Relaxed structures from a DFT study of a neutral P atom on As's site in clean GaAs(001)-c(4×4)β, strained by −3.0% in its plane

They can include metastable forms and reference structures, such as a clean host or a free molecule. Learned potentials proposed many of the starting structures, and made any amorphous part.

A slab (As61Ga48H12P), relaxed in r2SCAN+rVV10 with the first 28 atoms held:
122
Lattice="10.9565 0 0 0 10.9565 0 0 0 32.5" pbc="T T F"
H 3.302 0.563 6
H 8.78 0.563 6
H 4.915 2.176 6
H 10.394 2.176 6
H 0.563 3.302 6
H 6.041 3.302 6
H 3.302 6.041 6
H 8.78 6.041 6
H 4.915 7.654 6
H 10.394 7.654 6
H 0.563 8.78 6
H 6.041 8.78 6
As 4.109 1.37 7.02
As 9.587 1.37 7.02
As 1.37 4.109 7.02
As 6.848 4.109 7.02
As 4.109 6.848 7.02
As 9.587 6.848 7.02
As 1.37 9.587 7.02
As 6.848 9.587 7.02
Ga 0 0 8.461
Ga 5.478 0 8.461
Ga 2.739 2.739 8.461
Ga 8.217 2.739 8.461
Ga 0 5.478 8.461
Ga 5.478 5.478 8.461
Ga 2.739 8.217 8.461
Ga 8.217 8.217 8.461
As 1.383 1.33 9.908
As 6.862 1.33 9.913
As 4.069 4.122 9.914
As 9.548 4.122 9.907
As 1.383 6.808 9.913
As 6.862 6.809 9.906
As 4.069 9.601 9.907
As 9.548 9.601 9.913
Ga 5.437 2.698 11.329
Ga 10.916 2.698 11.318
Ga 5.439 8.177 11.315
Ga 10.917 8.178 11.327
Ga 2.661 5.401 11.402
Ga 8.141 5.402 11.389
Ga 2.663 10.881 11.392
Ga 8.142 10.881 11.403
As 4.059 1.32 12.788
As 9.546 1.329 12.787
As 1.292 4.033 12.831
As 6.781 4.044 12.829
As 4.068 6.808 12.782
As 9.537 6.798 12.783
As 1.304 9.52 12.831
As 6.772 9.51 12.828
Ga 2.684 2.668 14.257
Ga 8.178 2.686 14.256
Ga 5.42 5.441 14.254
Ga 10.88 5.424 14.256
Ga 8.165 8.145 14.254
Ga 2.706 8.161 14.256
Ga 5.407 10.9 14.257
Ga 10.901 10.917 14.257
As 1.318 1.311 15.726
As 6.796 1.311 15.68
As 4.051 4.059 15.683
As 9.526 4.058 15.731
As 1.318 6.789 15.678
As 6.796 6.789 15.724
As 4.053 9.534 15.731
As 9.527 9.534 15.683
Ga 5.419 2.678 17.116
Ga 2.672 5.415 17.124
Ga 10.912 8.168 17.114
Ga 8.164 10.905 17.126
Ga 10.901 2.683 17.181
Ga 8.15 5.42 17.192
Ga 5.435 8.164 17.182
Ga 2.683 10.9 17.191
As 4.066 1.345 18.607
As 9.521 1.286 18.607
As 6.77 4.007 18.605
As 1.343 4.054 18.605
As 4.023 6.774 18.588
As 9.565 6.813 18.587
As 1.281 9.526 18.605
As 6.81 9.573 18.606
Ga 5.34 5.342 20.019
Ga 10.921 5.426 20.033
Ga 2.663 8.158 20.033
Ga 8.244 8.242 20.019
Ga 5.459 0.004 20.063
Ga 8.125 2.622 20.063
Ga 2.691 2.687 20.09
Ga 10.893 10.896 20.09
As 6.792 6.792 21.267
As 9.598 3.966 21.422
As 3.985 9.619 21.422
As 1.314 1.313 21.509
P 6.792 1.313 21.506
As 1.314 6.791 21.534
As 4.037 4.02 21.624
As 9.546 9.565 21.624
Ga 8.17 5.423 22.633
Ga 5.415 8.162 22.632
Ga 8.219 0.169 22.99
Ga 5.365 2.458 22.989
Ga 10.917 2.658 23.014
Ga 2.667 10.926 23.015
Ga 2.493 5.304 23.057
Ga 0.134 8.279 23.056
As 6.857 4.145 24.187
As 9.437 6.733 24.201
As 4.147 6.852 24.2
As 6.727 9.438 24.188
As 3.958 1.305 24.596
As 9.626 1.323 24.597
As 1.293 3.903 24.635
As 1.334 9.679 24.635
As 8.526 3.219 25.732
As 10.361 5.045 25.74
As 5.883 5.877 25.663
As 7.698 7.704 25.665
As 3.223 8.538 25.739
As 5.056 10.365 25.731

A slab (As61Ga48H12P), relaxed in r2SCAN+rVV10 with the first 28 atoms held:
122
Lattice="10.9565 0 0 0 10.9565 0 0 0 32.5" pbc="T T F"
H 3.302 0.563 6
H 8.78 0.563 6
H 4.915 2.176 6
H 10.394 2.176 6
H 0.563 3.302 6
H 6.041 3.302 6
H 3.302 6.041 6
H 8.78 6.041 6
H 4.915 7.654 6
H 10.394 7.654 6
H 0.563 8.78 6
H 6.041 8.78 6
As 4.109 1.37 7.02
As 9.587 1.37 7.02
As 1.37 4.109 7.02
As 6.848 4.109 7.02
As 4.109 6.848 7.02
As 9.587 6.848 7.02
As 1.37 9.587 7.02
As 6.848 9.587 7.02
Ga 0 0 8.461
Ga 5.478 0 8.461
Ga 2.739 2.739 8.461
Ga 8.217 2.739 8.461
Ga 0 5.478 8.461
Ga 5.478 5.478 8.461
Ga 2.739 8.217 8.461
Ga 8.217 8.217 8.461
As 1.383 1.33 9.91
As 6.862 1.33 9.911
As 4.069 4.122 9.913
As 9.548 4.122 9.907
As 1.383 6.808 9.911
As 6.862 6.809 9.907
As 4.069 9.601 9.907
As 9.548 9.601 9.913
Ga 5.438 2.697 11.327
Ga 10.915 2.7 11.32
Ga 5.438 8.178 11.316
Ga 10.918 8.177 11.326
Ga 2.661 5.401 11.401
Ga 8.142 5.402 11.39
Ga 2.664 10.879 11.394
Ga 8.141 10.882 11.401
As 4.063 1.318 12.788
As 9.542 1.33 12.787
As 1.292 4.037 12.832
As 6.781 4.041 12.828
As 4.066 6.807 12.782
As 9.539 6.798 12.783
As 1.305 9.517 12.832
As 6.772 9.513 12.827
Ga 5.419 5.437 14.249
Ga 8.167 8.149 14.249
Ga 2.686 2.668 14.253
Ga 8.175 2.686 14.261
Ga 10.882 5.429 14.261
Ga 2.704 8.157 14.261
Ga 5.41 10.9 14.261
Ga 10.899 10.917 14.252
As 1.318 1.311 15.715
As 6.796 1.311 15.692
As 4.05 4.057 15.682
As 9.526 4.059 15.731
As 1.318 6.789 15.692
As 6.796 6.789 15.711
As 4.052 9.533 15.731
As 9.528 9.535 15.682
Ga 5.411 2.679 17.124
Ga 2.673 5.405 17.134
Ga 10.911 8.179 17.124
Ga 8.172 10.905 17.134
Ga 10.907 2.683 17.174
Ga 8.149 5.429 17.183
Ga 5.436 8.155 17.172
Ga 2.677 10.901 17.183
As 4.042 1.348 18.609
As 9.545 1.283 18.609
As 1.345 4.039 18.616
As 6.769 4.021 18.595
As 4.025 6.772 18.587
As 9.563 6.815 18.587
As 1.28 9.541 18.616
As 6.812 9.559 18.595
Ga 8.159 2.657 20.028
Ga 5.337 5.34 20.023
Ga 10.924 5.428 20.028
Ga 2.66 8.156 20.028
Ga 8.247 8.244 20.023
Ga 5.425 10.926 20.028
Ga 2.653 2.65 20.128
Ga 10.931 10.933 20.128
As 6.792 6.791 21.274
As 9.615 3.969 21.423
As 3.967 9.616 21.423
P 1.314 1.313 21.502
As 6.793 1.313 21.525
As 1.314 6.791 21.525
As 4.018 4.019 21.621
As 9.566 9.566 21.621
Ga 8.171 5.413 22.637
Ga 5.414 8.171 22.636
Ga 2.621 0.004 22.97
Ga 8.267 0.131 23.047
Ga 5.317 2.495 23.045
Ga 0.006 2.623 22.968
Ga 2.495 5.316 23.046
Ga 0.132 8.267 23.045
As 6.856 4.148 24.202
As 9.436 6.728 24.202
As 4.148 6.856 24.201
As 6.728 9.436 24.203
As 3.894 1.308 24.604
As 9.69 1.32 24.604
As 1.308 3.894 24.606
As 1.319 9.689 24.606
As 8.552 3.204 25.723
As 10.379 5.029 25.722
As 5.883 5.884 25.677
As 7.698 7.698 25.678
As 3.205 8.554 25.721
As 5.03 10.38 25.722

A slab (As61Ga48H12P), relaxed in r2SCAN+rVV10 with the first 28 atoms held:
122
Lattice="10.9565 0 0 0 10.9565 0 0 0 32.5" pbc="T T F"
H 3.302 0.563 6
H 8.78 0.563 6
H 4.915 2.176 6
H 10.394 2.176 6
H 0.563 3.302 6
H 6.041 3.302 6
H 3.302 6.041 6
H 8.78 6.041 6
H 4.915 7.654 6
H 10.394 7.654 6
H 0.563 8.78 6
H 6.041 8.78 6
As 4.109 1.37 7.02
As 9.587 1.37 7.02
As 1.37 4.109 7.02
As 6.848 4.109 7.02
As 4.109 6.848 7.02
As 9.587 6.848 7.02
As 1.37 9.587 7.02
As 6.848 9.587 7.02
Ga 0 0 8.461
Ga 5.478 0 8.461
Ga 2.739 2.739 8.461
Ga 8.217 2.739 8.461
Ga 0 5.478 8.461
Ga 5.478 5.478 8.461
Ga 2.739 8.217 8.461
Ga 8.217 8.217 8.461
As 1.383 1.331 9.908
As 6.862 1.329 9.912
As 4.068 4.122 9.914
As 9.55 4.121 9.908
As 1.383 6.808 9.911
As 6.861 6.81 9.907
As 4.069 9.601 9.907
As 9.547 9.601 9.913
Ga 5.439 2.698 11.325
Ga 10.919 2.7 11.321
Ga 5.439 8.18 11.318
Ga 10.917 8.176 11.325
Ga 2.658 5.4 11.403
Ga 8.14 5.401 11.388
Ga 2.663 10.881 11.391
Ga 8.14 10.879 11.404
As 4.062 1.32 12.784
As 9.544 1.33 12.784
As 1.293 4.034 12.84
As 6.781 4.042 12.826
As 4.067 6.807 12.78
As 9.537 6.797 12.78
As 1.304 9.518 12.827
As 6.771 9.512 12.837
Ga 5.418 5.438 14.248
Ga 10.899 10.915 14.249
Ga 2.696 2.669 14.259
Ga 8.179 2.686 14.256
Ga 10.872 5.425 14.262
Ga 8.167 8.139 14.255
Ga 2.705 8.161 14.253
Ga 5.406 10.908 14.263
As 1.318 1.31 15.71
As 6.795 1.324 15.689
As 4.064 4.057 15.691
As 9.514 4.06 15.739
As 1.318 6.789 15.676
As 6.798 6.775 15.72
As 4.052 9.533 15.728
As 9.527 9.533 15.678
Ga 5.456 2.714 17.149
Ga 2.673 5.414 17.119
Ga 10.906 8.163 17.11
Ga 8.163 10.906 17.119
Ga 10.907 2.681 17.167
Ga 8.113 5.392 17.215
Ga 5.436 8.154 17.168
Ga 2.68 10.907 17.177
As 9.52 1.294 18.59
As 4.065 1.356 18.591
P 6.767 4.022 18.584
As 1.344 4.052 18.599
As 4.034 6.762 18.581
As 9.552 6.803 18.579
As 1.28 9.528 18.597
As 6.812 9.559 18.59
Ga 8.119 2.695 19.977
Ga 5.38 5.309 19.975
Ga 10.923 5.43 20.023
Ga 2.665 8.15 20.022
Ga 8.246 8.239 20.018
Ga 5.425 10.926 20.025
Ga 2.693 2.687 20.086
Ga 10.888 10.901 20.083
As 6.793 6.779 21.251
As 9.59 3.975 21.398
As 3.973 9.608 21.419
As 1.314 1.312 21.5
As 6.793 1.329 21.501
As 1.314 6.793 21.517
As 4.044 4.03 21.604
As 9.557 9.557 21.62
Ga 8.167 5.42 22.629
Ga 5.416 8.153 22.617
Ga 8.266 0.146 23.029
Ga 5.318 2.489 23.037
Ga 10.909 2.659 22.991
Ga 2.5 5.315 23.03
Ga 0.14 8.269 23.044
Ga 2.658 10.923 23.013
As 6.855 4.151 24.196
As 9.437 6.732 24.193
As 4.153 6.85 24.195
As 6.732 9.43 24.176
As 3.92 1.299 24.622
As 9.666 1.33 24.616
As 1.296 3.91 24.6
As 1.331 9.667 24.629
As 8.538 3.222 25.733
As 10.374 5.048 25.726
As 5.889 5.886 25.671
As 7.703 7.707 25.663
As 3.226 8.534 25.732
As 5.059 10.361 25.723

A slab (As61Ga48H12P), relaxed in r2SCAN+rVV10 with the first 28 atoms held:
122
Lattice="10.9565 0 0 0 10.9565 0 0 0 32.5" pbc="T T F"
H 3.302 0.563 6
H 8.78 0.563 6
H 4.915 2.176 6
H 10.394 2.176 6
H 0.563 3.302 6
H 6.041 3.302 6
H 3.302 6.041 6
H 8.78 6.041 6
H 4.915 7.654 6
H 10.394 7.654 6
H 0.563 8.78 6
H 6.041 8.78 6
As 4.109 1.37 7.02
As 9.587 1.37 7.02
As 1.37 4.109 7.02
As 6.848 4.109 7.02
As 4.109 6.848 7.02
As 9.587 6.848 7.02
As 1.37 9.587 7.02
As 6.848 9.587 7.02
Ga 0 0 8.461
Ga 5.478 0 8.461
Ga 2.739 2.739 8.461
Ga 8.217 2.739 8.461
Ga 0 5.478 8.461
Ga 5.478 5.478 8.461
Ga 2.739 8.217 8.461
Ga 8.217 8.217 8.461
As 1.382 1.331 9.909
As 6.863 1.33 9.912
As 4.069 4.123 9.914
As 9.548 4.121 9.907
As 1.384 6.808 9.912
As 6.861 6.809 9.906
As 4.07 9.6 9.908
As 9.548 9.602 9.913
Ga 5.437 2.696 11.325
Ga 10.913 2.698 11.321
Ga 5.437 8.174 11.318
Ga 10.919 8.178 11.325
Ga 2.662 5.405 11.404
Ga 8.141 5.401 11.388
Ga 2.664 10.881 11.391
Ga 8.144 10.883 11.404
As 4.061 1.319 12.785
As 9.544 1.33 12.796
As 1.293 4.035 12.829
As 6.781 4.041 12.825
As 4.068 6.807 12.792
As 9.538 6.798 12.779
As 1.305 9.52 12.828
As 6.772 9.512 12.826
Ga 8.167 8.148 14.246
Ga 2.687 2.67 14.252
Ga 8.169 2.688 14.264
Ga 5.42 5.428 14.257
Ga 10.88 5.426 14.253
Ga 2.705 8.17 14.262
Ga 5.407 10.899 14.256
Ga 10.907 10.916 14.259
As 1.331 1.31 15.723
As 6.782 1.313 15.689
As 4.053 4.044 15.692
As 9.526 4.059 15.728
As 1.318 6.79 15.675
As 6.797 6.789 15.709
As 4.051 9.547 15.74
As 9.527 9.534 15.678
Ga 2.672 5.414 17.118
Ga 10.918 8.176 17.11
Ga 8.162 10.906 17.118
Ga 5.383 2.641 17.152
Ga 10.91 2.682 17.167
Ga 8.144 5.423 17.179
Ga 5.435 8.156 17.168
Ga 2.712 10.939 17.215
P 4.055 1.343 18.59
As 9.532 1.283 18.59
As 1.355 4.042 18.597
As 6.759 4.01 18.589
As 4.024 6.772 18.581
As 9.565 6.815 18.58
As 1.292 9.539 18.597
As 6.801 9.571 18.588
Ga 5.388 0.005 19.982
Ga 2.728 2.649 20.042
Ga 8.157 2.657 20.023
Ga 5.34 5.342 20.017
Ga 10.931 5.425 20.021
Ga 2.66 8.156 20.024
Ga 8.24 8.246 20.014
Ga 10.895 10.895 20.086
As 6.794 6.792 21.262
As 9.609 3.978 21.415
As 3.976 9.621 21.406
As 1.328 1.315 21.487
As 6.777 1.312 21.502
As 1.314 6.792 21.518
As 4.026 4.012 21.604
As 9.556 9.555 21.618
Ga 8.168 5.42 22.629
Ga 5.423 8.178 22.617
Ga 8.256 0.135 23.028
Ga 5.318 2.49 23.04
Ga 10.934 2.664 22.995
Ga 2.49 5.306 23.031
Ga 0.136 8.267 23.045
Ga 2.659 10.922 23.008
As 6.855 4.15 24.192
As 9.434 6.731 24.198
As 4.152 6.853 24.175
As 6.73 9.434 24.196
As 3.916 1.298 24.622
As 9.667 1.328 24.6
As 1.302 3.913 24.621
As 1.329 9.668 24.624
As 8.537 3.213 25.726
As 10.366 5.044 25.731
As 5.877 5.884 25.66
As 7.697 7.698 25.67
As 3.219 8.525 25.724
As 5.046 10.36 25.733

A slab (As61Ga48H12P), relaxed in r2SCAN+rVV10 with the first 28 atoms held:
122
Lattice="10.9565 0 0 0 10.9565 0 0 0 32.5" pbc="T T F"
H 3.302 0.563 6
H 8.78 0.563 6
H 4.915 2.176 6
H 10.394 2.176 6
H 0.563 3.302 6
H 6.041 3.302 6
H 3.302 6.041 6
H 8.78 6.041 6
H 4.915 7.654 6
H 10.394 7.654 6
H 0.563 8.78 6
H 6.041 8.78 6
As 4.109 1.37 7.02
As 9.587 1.37 7.02
As 1.37 4.109 7.02
As 6.848 4.109 7.02
As 4.109 6.848 7.02
As 9.587 6.848 7.02
As 1.37 9.587 7.02
As 6.848 9.587 7.02
Ga 0 0 8.461
Ga 5.478 0 8.461
Ga 2.739 2.739 8.461
Ga 8.217 2.739 8.461
Ga 0 5.478 8.461
Ga 5.478 5.478 8.461
Ga 2.739 8.217 8.461
Ga 8.217 8.217 8.461
As 1.383 1.33 9.906
As 6.861 1.33 9.917
As 4.069 4.123 9.912
As 9.548 4.122 9.906
As 1.383 6.809 9.917
As 6.862 6.809 9.905
As 4.069 9.601 9.906
As 9.547 9.601 9.912
Ga 5.439 2.705 11.331
Ga 10.916 2.699 11.314
Ga 5.438 8.178 11.314
Ga 10.91 8.176 11.331
Ga 2.669 5.403 11.405
Ga 8.142 5.401 11.388
Ga 2.662 10.88 11.389
Ga 8.14 10.875 11.405
As 4.061 1.32 12.78
As 9.544 1.329 12.78
As 1.293 4.035 12.825
As 6.779 4.055 12.834
As 4.081 6.806 12.789
As 9.524 6.8 12.79
As 1.303 9.518 12.825
As 6.773 9.499 12.834
Ga 2.692 2.675 14.246
Ga 8.178 2.688 14.248
Ga 10.879 5.425 14.248
Ga 2.706 8.161 14.248
Ga 5.406 10.898 14.248
Ga 10.892 10.911 14.245
Ga 5.455 5.474 14.282
Ga 8.129 8.113 14.282
As 1.318 1.311 15.704
As 6.796 1.311 15.67
As 4.061 4.069 15.673
As 9.516 4.069 15.721
As 1.318 6.789 15.67
P 6.796 6.789 15.701
As 4.062 9.524 15.721
As 9.516 9.524 15.673
Ga 5.42 2.679 17.105
Ga 2.673 5.414 17.115
Ga 8.112 5.465 17.131
Ga 5.471 8.119 17.121
Ga 10.911 8.17 17.105
Ga 8.163 10.905 17.115
Ga 10.903 2.687 17.161
Ga 2.681 10.897 17.17
As 4.055 1.347 18.584
As 9.532 1.284 18.585
As 6.77 4.035 18.569
As 1.343 4.052 18.592
As 4.038 6.774 18.561
As 9.549 6.813 18.561
As 1.281 9.529 18.592
As 6.81 9.545 18.569
Ga 8.158 2.667 20.007
Ga 5.339 5.342 20.009
Ga 10.914 5.428 20.007
Ga 2.67 8.156 20.007
Ga 8.245 8.241 20.009
Ga 5.425 10.917 20.007
Ga 2.69 2.687 20.081
Ga 10.894 10.897 20.081
As 6.792 6.792 21.258
As 9.606 3.977 21.413
As 3.975 9.608 21.413
As 1.314 1.313 21.5
As 6.792 1.313 21.498
As 1.314 6.791 21.498
As 4.027 4.029 21.615
As 9.555 9.556 21.615
Ga 8.164 5.42 22.625
Ga 5.42 8.166 22.624
Ga 8.265 0.141 23.034
Ga 5.319 2.486 23.032
Ga 10.922 2.663 23.005
Ga 2.485 5.318 23.033
Ga 0.142 8.265 23.032
Ga 2.66 10.922 23.007
As 6.853 4.149 24.19
As 9.435 6.732 24.19
As 4.149 6.854 24.189
As 6.731 9.435 24.191
As 3.918 1.298 24.617
As 9.665 1.331 24.617
As 1.297 3.919 24.619
As 1.329 9.664 24.619
As 8.531 3.22 25.731
As 10.362 5.05 25.731
As 5.881 5.882 25.664
As 7.7 7.7 25.665
As 3.221 8.533 25.73
As 5.051 10.364 25.731

A slab (As61Ga48H12P), relaxed in r2SCAN+rVV10 with the first 28 atoms held:
122
Lattice="10.9565 0 0 0 10.9565 0 0 0 32.5" pbc="T T F"
H 3.302 0.563 6
H 8.78 0.563 6
H 4.915 2.176 6
H 10.394 2.176 6
H 0.563 3.302 6
H 6.041 3.302 6
H 3.302 6.041 6
H 8.78 6.041 6
H 4.915 7.654 6
H 10.394 7.654 6
H 0.563 8.78 6
H 6.041 8.78 6
As 4.109 1.37 7.02
As 9.587 1.37 7.02
As 1.37 4.109 7.02
As 6.848 4.109 7.02
As 4.109 6.848 7.02
As 9.587 6.848 7.02
As 1.37 9.587 7.02
As 6.848 9.587 7.02
Ga 0 0 8.461
Ga 5.478 0 8.461
Ga 2.739 2.739 8.461
Ga 8.217 2.739 8.461
Ga 0 5.478 8.461
Ga 5.478 5.478 8.461
Ga 2.739 8.217 8.461
Ga 8.217 8.217 8.461
As 1.384 1.33 9.907
As 6.861 1.33 9.91
As 4.069 4.122 9.912
As 9.548 4.121 9.913
As 1.384 6.808 9.91
As 6.862 6.808 9.905
As 4.07 9.601 9.913
As 9.548 9.601 9.911
Ga 5.439 2.697 11.325
Ga 10.924 2.699 11.322
Ga 5.438 8.169 11.319
Ga 10.918 8.177 11.322
Ga 2.66 5.402 11.399
Ga 8.134 5.401 11.393
Ga 2.664 10.888 11.396
Ga 8.141 10.881 11.397
As 4.059 1.332 12.793
As 9.545 1.33 12.78
As 1.305 4.033 12.837
As 6.769 4.043 12.834
As 4.069 6.793 12.79
As 9.538 6.797 12.777
As 1.305 9.518 12.825
As 6.771 9.511 12.822
Ga 8.178 2.687 14.248
Ga 10.882 5.425 14.248
Ga 8.161 8.142 14.242
Ga 2.706 8.159 14.248
Ga 5.407 10.9 14.249
Ga 10.904 10.921 14.245
Ga 2.723 2.706 14.284
Ga 5.383 5.4 14.281
As 1.329 1.321 15.704
As 6.786 1.322 15.67
P 4.051 4.057 15.672
As 9.527 4.059 15.722
As 1.33 6.778 15.67
As 6.786 6.778 15.702
As 4.052 9.533 15.722
As 9.527 9.534 15.671
Ga 5.384 2.715 17.065
Ga 2.71 5.376 17.074
Ga 10.917 8.164 17.102
Ga 8.159 10.91 17.112
Ga 10.91 2.681 17.162
Ga 8.148 5.429 17.174
Ga 5.436 8.154 17.164
Ga 2.676 10.903 17.172
As 9.532 1.283 18.584
As 4.057 1.36 18.571
As 6.755 4.019 18.569
As 1.358 4.053 18.578
As 4.024 6.758 18.561
As 9.564 6.816 18.574
As 1.28 9.528 18.591
As 6.813 9.56 18.582
Ga 8.149 2.656 20.006
Ga 5.341 5.344 20.01
Ga 10.934 5.43 20.006
Ga 2.66 8.145 20.006
Ga 8.246 8.242 20.012
Ga 5.428 10.936 20.007
Ga 2.69 2.687 20.078
Ga 10.893 10.895 20.081
As 6.793 6.792 21.259
As 9.608 3.977 21.397
As 3.976 9.607 21.398
As 1.314 1.313 21.497
As 6.792 1.314 21.512
As 1.317 6.79 21.512
As 4.028 4.028 21.615
As 9.557 9.556 21.618
Ga 8.171 5.418 22.62
Ga 5.419 8.171 22.619
Ga 8.267 0.138 23.039
Ga 5.318 2.491 23.037
Ga 10.919 2.664 22.997
Ga 2.491 5.316 23.039
Ga 0.14 8.266 23.038
Ga 2.662 10.917 22.998
As 6.857 4.151 24.188
As 9.435 6.73 24.19
As 4.152 6.856 24.187
As 6.731 9.434 24.191
As 3.915 1.295 24.614
As 9.669 1.333 24.616
As 1.295 3.915 24.616
As 1.332 9.667 24.618
As 8.533 3.22 25.731
As 10.365 5.049 25.73
As 5.884 5.883 25.661
As 7.701 7.7 25.664
As 3.222 8.533 25.729
As 5.051 10.365 25.73

A slab (As61Ga48H12P), relaxed in r2SCAN+rVV10 with the first 28 atoms held:
122
Lattice="10.9565 0 0 0 10.9565 0 0 0 32.5" pbc="T T F"
H 3.302 0.563 6
H 8.78 0.563 6
H 4.915 2.176 6
H 10.394 2.176 6
H 0.563 3.302 6
H 6.041 3.302 6
H 3.302 6.041 6
H 8.78 6.041 6
H 4.915 7.654 6
H 10.394 7.654 6
H 0.563 8.78 6
H 6.041 8.78 6
As 4.109 1.37 7.02
As 9.587 1.37 7.02
As 1.37 4.109 7.02
As 6.848 4.109 7.02
As 4.109 6.848 7.02
As 9.587 6.848 7.02
As 1.37 9.587 7.02
As 6.848 9.587 7.02
Ga 0 0 8.461
Ga 5.478 0 8.461
Ga 2.739 2.739 8.461
Ga 8.217 2.739 8.461
Ga 0 5.478 8.461
Ga 5.478 5.478 8.461
Ga 2.739 8.217 8.461
Ga 8.217 8.217 8.461
As 1.383 1.331 9.907
As 6.863 1.33 9.91
As 4.069 4.121 9.919
As 9.548 4.122 9.906
As 1.383 6.807 9.91
As 6.862 6.808 9.905
As 4.069 9.602 9.905
As 9.548 9.6 9.919
Ga 5.446 2.697 11.331
Ga 10.916 2.698 11.317
Ga 5.438 8.178 11.311
Ga 10.917 8.169 11.331
Ga 2.654 5.401 11.405
Ga 8.141 5.402 11.388
Ga 2.663 10.88 11.389
Ga 8.142 10.889 11.405
As 4.061 1.319 12.78
As 9.542 1.343 12.793
As 1.28 4.036 12.837
As 6.795 4.04 12.834
As 4.067 6.807 12.776
As 9.54 6.784 12.79
As 1.304 9.518 12.825
As 6.772 9.512 12.821
Ga 2.686 2.669 14.244
Ga 5.42 5.438 14.241
Ga 8.167 8.147 14.241
Ga 2.7 8.155 14.249
Ga 5.412 10.904 14.25
Ga 10.898 10.917 14.244
Ga 8.214 2.722 14.288
Ga 10.846 5.389 14.288
As 1.308 1.321 15.704
As 6.807 1.321 15.67
As 4.051 4.058 15.673
P 9.527 4.058 15.718
As 1.308 6.778 15.67
As 6.807 6.778 15.702
As 4.052 9.533 15.721
As 9.527 9.534 15.673
Ga 5.422 2.678 17.105
Ga 10.871 2.718 17.12
Ga 2.671 5.414 17.115
Ga 8.187 5.39 17.13
Ga 10.913 8.168 17.105
Ga 8.163 10.906 17.115
Ga 5.441 8.149 17.162
Ga 2.671 10.907 17.17
As 4.055 1.346 18.585
As 9.534 1.298 18.571
As 6.784 4.021 18.569
As 1.329 4.05 18.578
As 4.024 6.772 18.575
As 9.563 6.8 18.561
As 1.281 9.528 18.592
As 6.811 9.559 18.583
Ga 8.158 2.656 20.016
Ga 5.35 5.343 20
Ga 10.925 5.429 20.016
Ga 2.661 8.156 20.019
Ga 8.244 8.23 20
Ga 5.425 10.925 20.019
Ga 2.681 2.687 20.07
Ga 10.894 10.905 20.07
As 6.793 6.79 21.259
As 9.608 3.976 21.413
As 3.975 9.608 21.417
As 1.313 1.314 21.497
As 6.793 1.313 21.513
As 1.314 6.791 21.513
As 4.027 4.028 21.602
As 9.556 9.556 21.602
Ga 8.166 5.418 22.626
Ga 5.42 8.165 22.625
Ga 8.269 0.132 23.035
Ga 5.313 2.491 23.033
Ga 10.923 2.662 23.004
Ga 2.493 5.315 23.035
Ga 0.137 8.27 23.033
Ga 2.659 10.923 23.007
As 6.851 4.151 24.191
As 9.433 6.734 24.191
As 4.152 6.852 24.191
As 6.732 9.432 24.193
As 3.915 1.301 24.618
As 9.669 1.327 24.616
As 1.301 3.915 24.618
As 1.327 9.668 24.62
As 8.533 3.217 25.727
As 10.365 5.048 25.727
As 5.882 5.882 25.668
As 7.7 7.699 25.669
As 3.219 8.534 25.728
As 5.05 10.366 25.729
